1. Ga9 Rh2 [P2_1/c], after r2SCAN structural relaxation, unit cell with b < a < c: r2SCAN+SOC + Boltzmann transport with a constant relaxation time (remark: the same calculation in r2SCAN missed its lab check on Hall coefficients for a constant mean free path) orientationally averaged weak-field ordinary Hall coefficient at 295 K 2.18 ×10⁻¹⁰ m³/C
2. C2 Ni1 Sc1 [P4/nmm], crystal structure from r2SCAN: HSE06 + Boltzmann transport with a constant relaxation time (remark: the same calculation in r2SCAN missed its lab check on Hall coefficients for a constant mean free path; the mean Hall coefficient's sign depends on the scattering that is assumed) ordinary low-field Hall coefficient RH for B ∥ a at 295 K (negative for electrons) 0.756 ×10⁻¹⁰ m³/C, low-field ordinary RH (295 K, H ∥ c) 2.35 ×10⁻¹⁰ m³/C, orientationally averaged weak-field ordinary Hall coefficient at 295 K 1.29 ×10⁻¹⁰ m³/C
3. Au1 H3 Ti3 [Pm-3n], crystal structure from r2SCAN: r2SCAN+SOC + Boltzmann transport with a constant mean free path (remark: the same calculation in r2SCAN missed its lab check) ordinary RH at 295 K (low-field limit, negative if electron-like) 4.07 ×10⁻¹⁰ m³/C
4. β-MgPd3 [Pm-3m]: PBEsol + Boltzmann transport with electron-phonon scattering (remark: the same calculation in r2SCAN missed its lab check on Hall coefficients for a constant mean free path) ordinary RH at 295 K (low-field limit, negative if electron-like) -1.23 ×10⁻¹⁰ m³/C, phonon-limited Hall mobility μH at 295 K 14 cm²/Vs
5. C1 In1 La3 [Pm-3m], crystal structure from r2SCAN: r2SCAN + Boltzmann transport with a constant mean free path (remark: this method missed its lab check; the bands' parts of the mean Hall coefficient nearly cancel, so unequal scattering could change even its sign) ordinary RH at 295 K (low-field limit, negative if electron-like) 5.72 ×10⁻¹⁰ m³/C
6. Al1 Cu1 Y1 [P-62m], crystal structure from r2SCAN: r2SCAN + Boltzmann transport with a constant mean free path (remark: this method missed its lab check) ordinary low-field Hall coefficient RH for B ∥ a at 295 K (negative for electrons) 1.31 ×10⁻¹⁰ m³/C, low-field ordinary RH (295 K, H ∥ c) 0.855 ×10⁻¹⁰ m³/C, orientationally averaged weak-field ordinary Hall coefficient at 295 K 1.16 ×10⁻¹⁰ m³/C
7. Ga3 Ru1 Y1 [Pm-3m], crystal structure from r2SCAN: PBEsol + Boltzmann transport with a constant mean free path (remark: the same calculation in r2SCAN missed its lab check; the mean Hall coefficient's sign depends on the scattering that is assumed) ordinary RH at 295 K (low-field limit, negative if electron-like) 2.47 ×10⁻¹⁰ m³/C
8. LuTl3 [Pm-3m], r2SCAN structure: LAK + Boltzmann transport with a constant relaxation time (remark: the same calculation in r2SCAN missed its lab check on Hall coefficients for a constant mean free path) ordinary RH at 295 K (low-field limit, negative if electron-like) -2.31 ×10⁻¹⁰ m³/C